trigonal Al5AsInSb5 (P3m1) | DFT-r2SCAN (remark: doubtful: the gap is so narrow that the bands may be inverted) | orientationally averaged effective hole mass (harmonic average) 0.198 m₀
cubic intermetallic CuInSn (F-43m), +2% uniaxial strain along [100] | DFT (LDA) | density of states N(E) averaged over approximately EF ± 0.2 eV 0.366 states/eV per atom | average Fermi velocity 11.75 10⁵ m/s